1. InGaZnO₄ (amorphous, low density, 5.53 g/cm³), In atom (neighbours O at 2.05, 2.07, 2.18, 2.19 and 2.32 Å; nearest metal Ga at 3.22 Å; 7.83 Å from the defect) at an O vacancy (charge +1; the missing O was bonded to 1 Ga and 2 Zn; nearest metals Ga at 1.8 Å, Zn at 1.9 Å, Zn at 2.2 Å, Zn at 3.2 Å and Zn at 3.5 Å): LAK on r2SCAN geometries (remark: a learned potential made the glass; this form is never the stable one in HSE06) integrated s spin density within the atom's PAW sphere 0.006 electrons, on-site p spin magnetisation within the PAW radius 0.002 electrons, net spin of d character in the atom's projector augmented-wave sphere 0.000 electrons
2. amorphous In-Ga-Zn oxide (In:Ga:Zn = 1:3:6), O atom (neighbours Ga at 1.85 Å (which has 4 O), Ga at 1.85 Å (3 O), In at 2.19 Å (4 O); 2.29 Å from the defect) at an O vacancy holding one H (charge 0; as H on metal; the missing O was bonded to 2 In, 1 Ga and 1 Zn; nearest metals In at 1.9 Å, Zn at 2.0 Å, Ga at 2.6 Å, In at 2.6 Å and Zn at 3.0 Å): DFT-r2SCAN (remark: a learned potential made the glass; this form is never the stable one in HSE06) integrated s spin density within the atom's PAW sphere 0.005 electrons, on-site p spin magnetisation within the PAW radius 0.043 electrons